{"formula": "ZnV2Te4", "sg": "I41/amd", "xc": "r²SCAN+rVV10", "magnetisation [T]": 0.26, "spin polarisation at Fermi level [%]": 61}
{"formula": "Hf2VSe6", "sg": "C2/m", "xc": "r²SCAN+rVV10", "magnetisation [T]": 0.063, "spin polarisation at Fermi level [%]": 66}
{"formula": "RhRu2O6", "sg": "P321", "xc": "r2SCAN", "magnetisation [T]": 0.11, "spin polarisation at Fermi level [%]": 0.0}
{"formula": "Ba5Ga2Sb", "sg": "I4/mcm", "xc": "r2SCAN", "magnetisation [T]": 0.081, "spin polarisation at Fermi level [%]": 26}
{"formula": "Sr2CaSbO6", "sg": "P21/c", "xc": "r2SCAN", "magnetisation [T]": 0.081, "spin polarisation at Fermi level [%]": -100}
{"formula": "KNaNpBr6", "sg": "P-31c", "xc": "r²SCAN+U", "magnetisation [T]": 0.10}
{"formula": "Rb2BaUSe4", "sg": "P2/m", "xc": "r²SCAN+rVV10", "magnetisation [T]": 0.085}
{"formula": "Na3Ce2PaS6", "sg": "C2/m", "xc": "r2SCAN", "magnetisation [T]": 0.16, "spin polarisation at Fermi level [%]": 96}
{"formula": "Ba6IrF", "sg": "R-3", "xc": "r2SCAN", "magnetisation [T]": 0.003}
{"formula": "ZrFeSi", "sg": "Pnma", "xc": "r2SCAN", "magnetisation [T]": 0.51, "spin polarisation at Fermi level [%]": -45}
{"formula": "GdYBr6", "sg": "C2", "xc": "r²SCAN+rVV10", "magnetisation [T]": 0.29}
{"formula": "Y3ScSn2", "sg": "Ibam", "xc": "r2SCAN", "magnetisation [T]": 0.010, "spin polarisation at Fermi level [%]": 10}
{"formula": "CsNp2S5", "sg": "Immm", "xc": "r²SCAN+rVV10", "magnetisation [T]": 0.29}
{"formula": "Rb2CuF4", "sg": "Cmce", "xc": "r2SCAN", "magnetisation [T]": 0.098}
{"formula": "Fe3Co4Zn", "sg": "P4/mmm", "xc": "r2SCAN", "magnetisation [T]": 1.88, "spin polarisation at Fermi level [%]": -52}
{"formula": "InAlCr2O6", "sg": "R3", "xc": "r²SCAN+U", "magnetisation [T]": 0.69}
{"formula": "Tl2UI2Br4", "sg": "C2/m", "xc": "r²SCAN+U", "magnetisation [T]": 0.066}
{"formula": "Rb2CdPuS4", "sg": "P2/m", "xc": "r²SCAN+rVV10", "magnetisation [T]": 0.22}
{"formula": "Fe6Pd5Pt", "sg": "Immm", "xc": "r2SCAN", "magnetisation [T]": 1.49, "spin polarisation at Fermi level [%]": -60}
{"formula": "MnPd3", "sg": "P63/mmc", "xc": "r2SCAN", "magnetisation [T]": 0.98, "spin polarisation at Fermi level [%]": -68}
{"formula": "RbAgPuBr6", "sg": "P-31c", "xc": "r²SCAN+U", "magnetisation [T]": 0.13}
{"formula": "Cu2RhF6", "sg": "Pnnm", "xc": "r²SCAN+U", "magnetisation [T]": 0.10, "spin polarisation at Fermi level [%]": -100}
{"formula": "FrNpTe2", "sg": "P63/mmc", "xc": "r²SCAN+rVV10", "magnetisation [T]": 0.28}
{"formula": "Y6PtTe3Se2", "sg": "C2/m", "xc": "r²SCAN+rVV10", "magnetisation [T]": 0.016, "spin polarisation at Fermi level [%]": -7}
{"formula": "Cs8Ga11", "sg": "R-3c", "xc": "r2SCAN", "magnetisation [T]": 0.016}
{"formula": "La7Y2", "sg": "P-31m", "xc": "r2SCAN", "magnetisation [T]": 0.087, "spin polarisation at Fermi level [%]": 9}
{"formula": "Ni12AlGe3", "sg": "P4/mmm", "xc": "r2SCAN", "magnetisation [T]": 0.11, "spin polarisation at Fermi level [%]": -70}
{"formula": "NiPt6Cu5", "sg": "P2/m", "xc": "r2SCAN", "magnetisation [T]": 0.14, "spin polarisation at Fermi level [%]": -35}
{"formula": "Zr2Ti3Nb2", "sg": "C2/m", "xc": "r2SCAN", "magnetisation [T]": 0.13, "spin polarisation at Fermi level [%]": 13}
{"formula": "PuNiP", "sg": "P63/mmc", "xc": "r2SCAN", "magnetisation [T]": 1.13, "spin polarisation at Fermi level [%]": 75}
{"formula": "YTiCo11", "sg": "Imm2", "xc": "r2SCAN", "magnetisation [T]": 1.26, "spin polarisation at Fermi level [%]": -39, "measured": "YTiCo11 (ThMn12 type, I4/mmm): saturation magnetisation = 0.93 T (298 K, spontaneous polarisation Js)"}
{"formula": "CrRuP", "sg": "P-62m", "xc": "r2SCAN", "magnetisation [T]": 0.31, "spin polarisation at Fermi level [%]": -14}